First-principles data

We ran r2SCAN meta-GGA on P trapped at a vacancy of Al in CuAl2 (I4/mcm) (P next to 2 Cu and 4 Al) (remark: not checked against measurements) and found that its interstitial P–vacancy binding energy without zero-point correction (positive = attractive) is 1.87 eV and its ZPE-corrected binding energy of interstitial phosphorus to the vacancy (positive for attraction) is 1.88 eV. We ran r²SCAN+rVV10 on rescaled r²SCAN geometries on P trapped at a vacancy of Sc in scandium trialuminide (Al<sub>3</sub>Sc) (Pm-3m, cubic) (P next to 8 Al and 1 Sc) (remark: not checked against measurements) and found that its interstitial P–vacancy binding energy without zero-point correction (positive = attractive) is 1.39 eV and its P–vacancy binding energy (relative to interstitial P, positive for attraction, with r2SCAN ZPE correction) is 1.39 eV.